{"formula": "(101) twin-boundary diffusion of interstitial F in MnP-type NiSi", "xc": "RPBE", "remark": "not checked against measurements; some host atoms leave their sites in the lowest form", "point-defect segregation energy from bulk NiSi (negative if exothermic) [eV]": -2.23}